DFT results

We ran DFT (r2SCAN) on Ba2SrPt4Sn3 [P-4m2, No. 115] and found that its interband imaginary permittivity ε″ at 0.5 eV is 72, its interband imaginary permittivity ε″ at 0.75 eV is 41, its interband imaginary permittivity ε″ at 1 eV is 24, its interband imaginary permittivity ε″ at 1.25 eV is 16, its interband imaginary permittivity ε″ at 1.5 eV is 19 and its interband imaginary permittivity ε″ at 2 eV is 11.
When CaBe2Ge2-type NdIr2Si2 is calculated with DFT (r2SCAN), the interband imaginary permittivity ε″ at 3 eV is 11 and the interband imaginary permittivity ε″ at 5 eV is 9.2.
When La2Cu3Al [P63/mmc, No. 194] is calculated with DFT (r2SCAN), the interband imaginary permittivity ε″ at 0.5 eV is 40, the interband imaginary permittivity ε″ at 0.75 eV is 36, the interband imaginary permittivity ε″ at 1 eV is 57, the interband imaginary permittivity ε″ at 1.25 eV is 47, the interband imaginary permittivity ε″ at 1.5 eV is 39 and the interband imaginary permittivity ε″ at 2 eV is 27.
When Fr2ScTe3 [Cmcm, No. 63] is calculated with r2SCAN+rVV10, the interband imaginary permittivity ε″ at 0.5 eV is 0.00, the interband imaginary permittivity ε″ at 0.75 eV is 0.00, the interband imaginary permittivity ε″ at 1 eV is 0.08, the interband imaginary permittivity ε″ at 1.25 eV is 0.26, the interband imaginary permittivity ε″ at 1.5 eV is 0.34 and the interband imaginary permittivity ε″ at 2 eV is 0.74.
When CaAgAu [Imm2, No. 44] is calculated with DFT (r2SCAN), the interband imaginary permittivity ε″ at 3 eV is 4.7 and the interband imaginary permittivity ε″ at 5 eV is 4.6.
When PtAgAu2 [P4/mmm, No. 123] is calculated with DFT (r2SCAN), the interband imaginary permittivity ε″ at 0.5 eV is 33, the interband imaginary permittivity ε″ at 0.75 eV is 26, the interband imaginary permittivity ε″ at 1 eV is 19, the interband imaginary permittivity ε″ at 1.25 eV is 19, the interband imaginary permittivity ε″ at 1.5 eV is 18 and the interband imaginary permittivity ε″ at 2 eV is 14.
When Sc2SeS [R3m, No. 160] is calculated with DFT (r2SCAN), the interband imaginary permittivity ε″ at 0.5 eV is 64, the interband imaginary permittivity ε″ at 0.75 eV is 54, the interband imaginary permittivity ε″ at 1 eV is 33, the interband imaginary permittivity ε″ at 1.25 eV is 22, the interband imaginary permittivity ε″ at 1.5 eV is 19 and the interband imaginary permittivity ε″ at 2 eV is 8.0.
We ran DFT (r2SCAN) on Li2Ca [Fd-3m] and found that its interband imaginary permittivity ε″ at 0.5 eV is 18, its interband imaginary permittivity ε″ at 0.75 eV is 7.1, its interband imaginary permittivity ε″ at 1 eV is 4.0, its interband imaginary permittivity ε″ at 1.25 eV is 2.7, its interband imaginary permittivity ε″ at 1.5 eV is 2.0 and its interband imaginary permittivity ε″ at 2 eV is 1.4.
We ran DFT (r2SCAN) on pyrite copper disulfide and found that its interband imaginary permittivity ε″ at 0.5 eV is 17, its interband imaginary permittivity ε″ at 0.75 eV is 12, its interband imaginary permittivity ε″ at 1 eV is 8.3, its interband imaginary permittivity ε″ at 1.25 eV is 4.5, its interband imaginary permittivity ε″ at 1.5 eV is 3.3 and its interband imaginary permittivity ε″ at 2 eV is 0.82.
When DyPd2Ga [Pnma, No. 62] is calculated with DFT (r2SCAN), the interband imaginary permittivity ε″ at 0.5 eV is 55, the interband imaginary permittivity ε″ at 0.75 eV is 34, the interband imaginary permittivity ε″ at 1 eV is 33, the interband imaginary permittivity ε″ at 1.25 eV is 26, the interband imaginary permittivity ε″ at 1.5 eV is 23 and the interband imaginary permittivity ε″ at 2 eV is 19.
When epsilon1-Cu3Ge [Pmmn] is calculated with DFT (r2SCAN), the interband imaginary permittivity ε″ at 0.5 eV is 53, the interband imaginary permittivity ε″ at 0.75 eV is 31, the interband imaginary permittivity ε″ at 1 eV is 20, the interband imaginary permittivity ε″ at 1.25 eV is 13, the interband imaginary permittivity ε″ at 1.5 eV is 11 and the interband imaginary permittivity ε″ at 2 eV is 15.
We ran DFT (r2SCAN) on Ni2PtGa [P4/mmm] and found that its interband imaginary permittivity ε″ at 3 eV is 12 and its interband imaginary permittivity ε″ at 5 eV is 6.8.
When CrIr3 [P63/mmc] is calculated with DFT (r2SCAN), the interband imaginary permittivity ε″ at 0.5 eV is 55, the interband imaginary permittivity ε″ at 0.75 eV is 39, the interband imaginary permittivity ε″ at 1 eV is 29, the interband imaginary permittivity ε″ at 1.25 eV is 27, the interband imaginary permittivity ε″ at 1.5 eV is 29 and the interband imaginary permittivity ε″ at 2 eV is 43.
When Mg2PdCu [P4/mmm, No. 123] is calculated with DFT (r2SCAN), the interband imaginary permittivity ε″ at 0.5 eV is 46, the interband imaginary permittivity ε″ at 0.75 eV is 34, the interband imaginary permittivity ε″ at 1 eV is 14, the interband imaginary permittivity ε″ at 1.25 eV is 7.7, the interband imaginary permittivity ε″ at 1.5 eV is 5.1 and the interband imaginary permittivity ε″ at 2 eV is 6.4.
When CuSbAsTe [R-3m, No. 166] is calculated with r2SCAN+rVV10, the interband imaginary permittivity ε″ at 3 eV is 10 and the interband imaginary permittivity ε″ at 5 eV is 9.4.
When ScCoGe [P-62m] is calculated with DFT (r2SCAN), the interband imaginary permittivity ε″ at 3 eV is 17 and the interband imaginary permittivity ε″ at 5 eV is 8.6.
When MgHfNb2N4 [P2/m, No. 10] is calculated with DFT (r2SCAN), the interband imaginary permittivity ε″ at 3 eV is 8.5 and the interband imaginary permittivity ε″ at 5 eV is 4.1.
When La5Ir2Pt2 [Cmce, No. 64] is calculated with DFT (r2SCAN), the interband imaginary permittivity ε″ at 0.5 eV is 83, the interband imaginary permittivity ε″ at 0.75 eV is 67, the interband imaginary permittivity ε″ at 1 eV is 45, the interband imaginary permittivity ε″ at 1.25 eV is 31, the interband imaginary permittivity ε″ at 1.5 eV is 24 and the interband imaginary permittivity ε″ at 2 eV is 18.
We ran DFT (r2SCAN) on NbW2 [P-3m1, No. 164] and found that its interband imaginary permittivity ε″ at 3 eV is 22 and its interband imaginary permittivity ε″ at 5 eV is 21.
We ran DFT (r2SCAN) on YZnIn [Imm2, No. 44] and found that its interband imaginary permittivity ε″ at 0.5 eV is 31, its interband imaginary permittivity ε″ at 0.75 eV is 23, its interband imaginary permittivity ε″ at 1 eV is 37, its interband imaginary permittivity ε″ at 1.25 eV is 30, its interband imaginary permittivity ε″ at 1.5 eV is 28 and its interband imaginary permittivity ε″ at 2 eV is 17.
We ran r2SCAN+rVV10 on Ba3Zn2Bi4 [C2/m] and found that its interband imaginary permittivity ε″ at 0.5 eV is 29, its interband imaginary permittivity ε″ at 0.75 eV is 20, its interband imaginary permittivity ε″ at 1 eV is 9.7, its interband imaginary permittivity ε″ at 1.25 eV is 13, its interband imaginary permittivity ε″ at 1.5 eV is 13 and its interband imaginary permittivity ε″ at 2 eV is 13.
When Ta5Ga2Ge [I4/mcm, No. 140] is calculated with DFT (r2SCAN), the interband imaginary permittivity ε″ at 0.5 eV is 71, the interband imaginary permittivity ε″ at 0.75 eV is 40, the interband imaginary permittivity ε″ at 1 eV is 28, the interband imaginary permittivity ε″ at 1.25 eV is 29, the interband imaginary permittivity ε″ at 1.5 eV is 23 and the interband imaginary permittivity ε″ at 2 eV is 22.
When Ca2AuGa12 [P4/mmm, No. 123] is calculated with DFT (r2SCAN), the interband imaginary permittivity ε″ at 0.5 eV is 60, the interband imaginary permittivity ε″ at 0.75 eV is 41, the interband imaginary permittivity ε″ at 1 eV is 35, the interband imaginary permittivity ε″ at 1.25 eV is 32, the interband imaginary permittivity ε″ at 1.5 eV is 31 and the interband imaginary permittivity ε″ at 2 eV is 29.
When Y3TeSe2 [P-3m1] is calculated with r2SCAN+rVV10, the interband imaginary permittivity ε″ at 3 eV is 1.6 and the interband imaginary permittivity ε″ at 5 eV is 7.0.